LAK on r2SCAN geometries predicts that an O atom (neighbours Zn at 2.01 Å (which has 4 O), Zn at 2.03 Å (4 O), Zn at 2.09 Å (4 O), In at 2.24 Å (5 O); 2.35 Å from the defect) at interstitial H (charge 0; as H on metal; nearest metals Zn at 1.8 Å, Zn at 1.8 Å, Zn at 2.9 Å, Zn at 3.1 Å and In at 3.6 Å) in amorphous In-Zn oxide (In:Zn = 1:1) (remark: a learned potential made the glass; this form is never the stable one in HSE06) has an isotropic ¹⁷O hyperfine coupling of -60.0 MHz, a principal ¹⁷O hyperfine value (smallest in size) of -26.0 MHz, a principal ¹⁷O hyperfine value (middle in size) of -27.0 MHz and a principal ¹⁷O hyperfine value (largest in size) of -126 MHz. HSE06 gives a nearest-neighbor V_In–Si_Ga pair in InGaZnO4 (indium gallium zinc oxide) (P2/m) (ordered cations, ground-state configuration in each charge state) (remark: not checked against measurements) a transition level above valence band (-1/-2) of 1.26 eV, a pressure coefficient of the transition level's height above the valence band (-1/-2) of -6 meV/GPa and a pressure coefficient of the transition level's depth below the conduction band (-1/-2) of 29 meV/GPa. r2SCAN ΔSCF on r2SCAN+rVV10 geometries gives a C atom (in C9H17N2Zr; bonded to 3 H and N; one of 4 alike) of the adsorbed product of the step N-H* + ZrCp(NMe2)3 → N-Zr(C5H5)(NMe2)2* + HNMe2 on (0001)-oriented β-Si3N4 with surface concentrations of 6.0 × 10¹⁴ NH2/cm² and 6.0 × 10¹⁴ NH/cm² (at a coverage of 0.67/nm²) (remark: not checked against measurements; the product may have lower forms) a core-level C 1s binding-energy shift (relative to C bonded to 3 H and N in gaseous ZrCp(NMe2)3) of -1.12 eV, an initial-state part of the C 1s shift (relative to C bonded to 3 H and N in gaseous ZrCp(NMe2)3) of -0.23 eV and a final-state (screening) part of the C 1s shift (relative to C bonded to 3 H and N in gaseous ZrCp(NMe2)3) of -0.89 eV. ωB97M(2)//PBE0-D3(BJ) gives the gas-phase reaction Ga(NMe2)3 + HF → GaF(NMe2)2 + HNMe2 (remark: not checked against measurements) a reaction enthalpy at 298 K of -61.2 kJ/mol. r2SCAN+rVV10 gives wurtzite AlN with Zn on 16.7% of the cation sites and Hf on 16.7% of the cation sites ((0001) film at +3% biaxial strain, one quasi-random Al32Zn8Hf8N48 cell) a mean Bader charge of Al of 2.49 e, a mean Bader charge of Zn of 1.09 e, a mean Bader charge of Hf of 2.35 e and a mean Bader charge of N of -2.24 e. r2SCAN+rVV10 predicts that the reaction O-H* + MoCl5 → O-MoCl4* + HCl at a full inhibitor layer of methanesulfonic acid (bound by MeSO3H + OH* → CH3SO3* + H2O; 3.6 per nm²) on amorphous Al2O3 surface bearing 7.2 OH groups per nm² (1.11 nm² supercell) (remark: not checked against measurements; a surface atom is drawn up, over an unknown barrier; one patch of a glass that a learned potential made; other bonds change too; the slab has a lower form) has a reaction energy (from the separated reactants to the adsorbed products) of -0.14 eV and a reaction energy (from the separated reactants to the separated products) of -0.77 eV. HISS gives oxygen interstitial (O_i) in a-In-Ga-Zn-O with In:Ga:Zn = 1:4:1 (site hosting a peroxide (O₂²⁻) unit at defect charge 0, one O lying 2.19 and 2.19 Å from two In atoms, the other 1.87 Å from Ga and 2.27 Å from In) (remark: a learned potential made the glass; not checked against measurements, and a related check on crystals missed; a single hole may be bound too weakly; one site in one model; includes a lasting rearrangement of the glass; a lower form of another sort isn't counted) an effective correlation energy U of -0.95 eV. harmonic transition-state theory on optB88-vdW//rev-vdW-DF2 predicts that cleavage of chlorine from surface-bound SiCl4, with SiCl3 and Cl both staying adsorbed, on CoSi2(111) terminated by silicon (remark: the same calculation in rev-vdW-DF2 missed its lab check on barriers) has a log10 of the forward rate constant in s⁻¹ (200 °C) of 0.4, a log10 of the forward rate constant in s⁻¹ (300 °C) of 2.5, a log10 of the forward rate constant in s⁻¹ (400 °C) of 3.9, a log10 of the backward rate constant in s⁻¹ (300 °C, per site at unit coverages) of -3.6 and a log10 of the reaction probability per collision from the gas (300 °C) of -9.1. r2SCAN on HSE06 geometries gives a vacancy of As next to interstitial H in zinc-blende GaAs (F-43m) (charge -1, spin 1/2, about C1 symmetry, nucleus: Ga with 1 H at 1.58 Å and 3 As at 2.44 to 2.47 Å, 3.92 Å from the atom with the most spin) (remark: this charge is never the stable one) a net spin on the atom (in its Voronoi cell) of 0.015 electrons. r2SCAN+rVV10 gives AlEt3 adsorbed on bare Cu2O(111) (molecularly adsorbed at 0.81 per nm²) (remark: distant slab atoms move, so it may depend on the cell's size; the surface is metastable, as it has a lower form; at best metastable, as a reacted form is lower in r2SCAN+rVV10) a net Bader charge on the adsorbate of 0.36 e and a vacuum level shift on adsorption of -0.65 eV. transition-state theory on RPBE with r2SCAN+rVV10's prefactor predicts that a single Mo adatom on Mo(110) with Au in a quarter of its top layer (remark: not checked against measurements; a lower route may have been missed; the adatom is metastable, as it's lower once it enters or rearranges the surface; the added element's arrangement is assumed; the prefactor is assumed, and may be tenfold off) has a rate per path of exchange with a surface atom (25 °C) of 4e-09 s⁻¹, a rate per path of exchange with a surface atom (100 °C) of 6.1e-05 s⁻¹, a rate per path of exchange with a surface atom (250 °C) of 3.6 s⁻¹ and a rate per path of exchange with a surface atom (400 °C) of 1600 s⁻¹. transition-state theory on r2SCAN+rVV10 predicts that the reaction HfCp(NMe2)3 → C11H22HfN3* + H* (by C-H scission; HfCp(NMe2)3 = (cyclopentadienyl)tris(dimethylamido)hafnium) at a full inhibitor layer of hexanethiol (bound by HexSH → C6H13S* + ½ H2; 6.1 per nm²), less one molecule per cell, on W (110), bare (1.48 nm² surface unit cell, gas-phase pressure of 10 Pa) (remark: not checked against measurements; from a constrained structure, not a true saddle; the final products' energy is unknown; the inhibitors move aside, over an unknown barrier; the reference layer relaxed to a lower form; with estimated vibrations) has a log10 of the net rate per site in s⁻¹, ignoring competing reactions (150 °C) of -63.8, a log10 of the net rate per site in s⁻¹, ignoring competing reactions (250 °C) of -53.0 and a log10 of the net rate per site in s⁻¹, ignoring competing reactions (350 °C) of -45.6. PBE0-D3(BJ)//ωB97X-D3(BJ) gives the gas-phase ligand-exchange reaction GeCl4 + SiH(CH3)3 → GeHCl3 + SiCl(CH3)3 (remark: not checked against measurements) an activation enthalpy at 298 K (from separated reactants, singlet path) of 129.8 kJ/mol. r2SCAN+rVV10 predicts that polar orthorhombic ZrO2 (space group 29) with cation-site In at 6.25% and compensating O vacancies on 1.56% of the O sublattice ((111) film, +2% biaxial strain, one Zr30In2O63 SQS) has a volume per cation site of 34.80 Å³, a mean polar displacement of the anions from their fluorite sites of 0.243 Å and a mean in-plane stress (positive if tensile) of 5.8 GPa. binary-encounter-Bethe (BEB) theory on Hartree-Fock orbitals with an ωB97M-V threshold predicts that gaseous C5F10O (name: perfluoro(3-methyl-2-butanone)) (remark: not checked against measurements) has a total electron-impact ionization cross section at 12 eV of 0.0148 Å², a total electron-impact ionization cross section at 15 eV of 0.185 Å², a total electron-impact ionization cross section at 20 eV of 0.842 Å², a total electron-impact ionization cross section at 30 eV of 5.14 Å², a total electron-impact ionization cross section at 50 eV of 11.3 Å² and a total electron-impact ionization cross section at 70 eV of 14.3 Å². r2SCAN-D4//ωB97X-D3(BJ) predicts that the gas-phase dissociative ionization e⁻ + TeH(SMe) → Te(SMe) + H⁺ + 2 e⁻ (remark: not checked against measurements) has a thermochemical threshold energy at 0 K of 16.03 eV. DD-r2SCAN gives In_Zr in monoclinic zirconium(IV) oxide (net magnetization 2 μB (q = +1), 1 μB (q = 0)) (remark: the same atoms are lower as another defect; such values missed their lab check) a vertical emission energy if radiative (electron capture at charge +1) of 3.90 eV. DD-PBE0 gives an interstitial O2 molecule in a-InGaZnO of composition In:Ga:Zn = 2:3:1 (site bordering a void, geometry at charge 0: spin-triplet O2, one O without metal bonds, the other with d(O–Zn) = 2.21 Å) (remark: a learned potential made the glass; not checked against measurements, and a related check on crystals missed; one site in one model) an effective correlation energy U of 0.74 eV. transition-state theory on r2SCAN+rVV10 predicts that the reaction Hf-O + NH3 → Hf-NH2 + H-O of one molecule with one Hf-O bond in amorphous phase of HfO2 (at one representative 2.2 Å Hf–O bond, attacked Hf coordinated by 6 O, leaving O by 4 Hf at 99°, 102° and 105° to that bond) (remark: not checked against measurements; a learned potential made the glass; other bonds change too; includes the molecule's move from another atom, where it may react more easily; the attacked bond doesn't fully break; no tunnelling or back reaction) has a log10 of the prefactor in s⁻¹ (including the zero-point term, 25 °C) of 14.9, a log10 of the prefactor in s⁻¹ (including the zero-point term, 400 °C) of 13.8 and a log10 of the prefactor in s⁻¹ (including the zero-point term, 900 °C) of 13.5. rev-vdW-DF2 predicts that CO adsorbed on Al/Ni-terminated NiAl(110) precovered with 4.3 CO per nm² (surface cell area 0.94 nm²) (remark: this method missed its lab check on clean surfaces) has an adsorption energy (negative if bound) of -1.24 eV and a change in adsorption energy from the clean surface (positive if weaker) of 0.04 eV. B3LYP-D4/C-PCM predicts that the first intermediate in the aqueous cleavage of the Si-N bond of SiH2(NH2)-NHSiH3 (a cluster model of hydrogen-rich nitride or polysilazane) by HF (3 further explicit waters, etchant at 1 mol/L, associative path; at this point: adduct) has a Si-N distance (bond to the leaving group) of 1.751 Å, a Si-F distance (new bond) of 1.731 Å and an angle between the new bond and the bond to the leaving group of 92 degrees. r2SCAN+rVV10 predicts that Ru(0001)-supported In6 cluster (without surface reaction) (remark: this method missed its lab check; a larger cell may hold a lower, longer shape; the heaped form may be barely stable, or a saddle) has an energy of the heaped or upright form less the flat-lying form of 1.38 eV. r2SCAN on HSE06 geometries gives a nearest-neighbor V_Zn–F_O pair in ZnO (zinc monoxide) (charge +1, spin 1, about Cs symmetry, nucleus: Zn with 4 O at 1.94 to 2.00 Å, 2.0 Å from the atom with the most spin, mean of 2 alike) a quadrupole coupling eQVzz/h of ⁶⁷Zn of 13.0 MHz and a net spin on the atom (in its Voronoi cell) of 0.011 electrons. r2SCAN+rVV10 predicts that the band of the umbrella of CH3 bonded to N (mixed with the antisymmetric deformation of CH3 bonded to Si; 2 modes per cell) at the reacting site after the step SiMe3(NMe2) → SiMe3* + NMe2* on clean Si(100)-p(2×2) with buckled dimers (cell area 1.2 nm²) (remark: not checked against measurements; this method's intensities are noisy on Si and Ge, and weak ones by twofold or more; the product may have lower forms) has an infrared intensity (per cell, field normal to the surface) of 4.9 km/mol.